DFT results

We ran DFT-PBE on trigonal Al2Ga2N3P (11-20) in P3m1 (5.0 Å thin film) and found that its γ_surf is 1.1 J/m².

We ran rev-vdW-DF2 on the neutral molybdenum self-interstitial (Mo_i) in orthorhombic ReMoW2S8 in Pmm2 (24 atoms per supercell) and found that its density of states within about 0.4 eV of the Fermi energy is 0.306 states/eV per atom.

When tin at the zinc position (Sn_Zn) (site 2 of 2) in tetragonal ordered Mg0.2Zn0.8O in I4/mmm (site fraction 1/20) is calculated with DFT (LDA) (remark: doubtful: it includes the strain energy of another functional's geometry), the substitutional energy is 2.6 eV.

We ran PBE+D3(BJ) on a 2D sheet of monoclinic ordered MoS0.5Se1.5 in P2/m (layer count 1) (remark: doubtful) and found that its electron affinity χ is 4.0 eV.

When a 2D sheet of monoclinic Bi2SbGaTe6 in Cm (layer count 1) is calculated with DFT (LDA), the calculated band gap is 0.2 eV.

We ran Stillinger-Weber (force field) on rhombohedral HgCd3SSe3 in R3m and found that its bulk modulus B_0 is 55 GPa.

We ran PET-OMAD-S (machine-learned potential) on the (100) surface of Ga2AlAs2Sb in Pmn21 (4.1 Å film) and found that its γ_surf is 0.5 J/m².

We ran DFT-PBEsol on beta-diplatinum silicide (10-10) (5.6 Å thin film) and found that its density of states within about 0.2 eV of the Fermi energy is 0.397 states/eV per atom.